Simulation summary

low-density a-SiO₂, one triplet O2 molecule by r²SCAN on r²SCAN+rVV10 geometries (remark: not checked against measurements; the glass is a bond-switching model; the search can miss sites where the gas takes an electron or reacts; in some cells the top is approximate, as no saddle converged, or what the saddle joins is unconfirmed) → overall permeation barrier along the optimal minimum-energy path (MEP) through the glass, referenced to the isolated gas species (5-cell median) -0.05 eV, overall diffusion barrier along the optimal minimum-energy path (MEP) through the glass, referenced to the lowest-energy site (5-cell median) 0.06 eV